Compound & Symmetry & Method & Remark & Result \\
\hline
ordered Cd$_{0.375}$Hg$_{0.625}$S$_{0.5}$Se$_{0.5}$ & P3m1 & MACE-MPA-0 (machine-learned potential) & without LO-TO splitting & maximum zone-center phonon frequency (no LO-TO splitting) 257 cm-1 \\
CoF$_{6}$Y & R-3 & PBEsol+SOC & doubtful: the average over energy may be far from the value at the Fermi level itself, and can even change the other way & DOS near E$_{F}$ (about ±0.2 eV) 0.856 states/eV per atom \\